Simulation summary

Crystal	Space group	Case	Functional	Result
CaTm2S4	Pnma	at 600 K	r2SCAN	third- to second-order force ratio F3/F2 in percent at classical thermal displacements 25; percentage contribution of four-phonon processes to the scattering of heat-carrying phonons 8; off-diagonal contribution to lattice thermal conductivity in percent 13
MgInCr4Se8	F-43m	-	r2SCAN	volume per atom 23 Å³/atom